* Mg2Cd3S4Te (space group R3m), neutral Mg interstitial, 40-atom cell, from the pure elements: HSE06 hybrid DFT formation enthalpy 2.5 eV
* Mo₂Al (space group P3̄m1), (101̄1)-oriented surface, 8.8 Å slab: PET-MAD-S 1.6 (machine-learned potential) E_surf 2.9 J/m²
* ZrRhP (space group Pnma), substitutional Au impurity at the Rh site, site fraction 1/8: MACE-MPA-0 (machine-learned potential) substitution energy E_sub 2.0 eV
* LaScSe₂, film, in (112̄0) orientation,, slab thickness of about 12 Å, indexed in the ordered cell, La atoms nearest the surface replaced with Lu: r2SCAN meta-GGA computed band gap 0.0 eV
* BaAu₂O₂ (space group Fddd), substitutional Sr impurity at the Ba site, site fraction 1/6: HSE06 hybrid DFT substitution energy E_sub 0.2 eV
* ZrTi6Sn4 (space group C2/m), Sb substituting for Sn (12-fold site), 1 in 12: vdW-DF2 (remark: doubtful: it includes the strain energy of another functional's geometry) substitution energy E_sub -0.3 eV
* BaNiSn (space group P213): HSE06 hybrid DFT (remark: doubtful: it includes the strain energy of another functional's geometry) formation energy per atom -0.5 eV atom⁻¹
* MgAg₆Al (space group P4/mmm), neutral Mg-on-Al antisite defect, 32-atom supercell, elemental reference states: GAM (remark: doubtful: it includes the strain energy of another functional's geometry) formation enthalpy -0.2 eV
* CrAlSe₃ (space group Cmc2₁), 2D form, layer number N = 1: r²SCAN+rVV10 mean nearest-neighbour distance 2.402 Å, thickness t measured between outermost atomic centres 7.110 Å, unit-cell parameter a 3.764 Å, b 6.142 Å
* LaTlSSe (space group R3m), (112̄0)-oriented surface, 8.6 Å slab: N12-SX electron affinity (EA) 2.0 eV
* Ti₂Pd₂InSb (space group Fdd2), neutral Ti-on-Pd antisite defect, 24 atoms per supercell: r2SCAN meta-GGA (remark: doubtful: the moment doesn't fit the electron count, so bands are partly filled on this k-mesh) net μ_spin per cell 4.333 μ_B, largest on-site spin moment 1.298 μ_B
* Ti₃WSi₈ (space group C222), neutral Si-site vacancy (next to 9 Si, 4 Ti and 1 W), 24-atom supercell, elemental reference states: HSE06 hybrid DFT (remark: doubtful: it includes the strain energy of another functional's geometry) formation enthalpy 2.1 eV
* TiIrSi (space group P6̄m2): r2SCAN meta-GGA atomic volume 14 Å3/atom
* La8Bi3Te4Se (space group R-3m), Sb substituting for Bi, 1 in 6: HSE06 hybrid DFT density of electronic states g(E) within roughly 0.4 eV on either side of the Fermi level 0.424 states/eV per atom
* KLi₃Ta₄O₁₂ (space group Im3̄), substitutional S impurity at the O site, site fraction 1/24: B3PW91 computed largest spacing between adjacent energy levels near the Fermi level 3.173 eV, computed energy gap between occupied and unoccupied states 3.173 eV
* LaCoIr (space group Imma): HSE06 hybrid DFT computed band gap 0.0 eV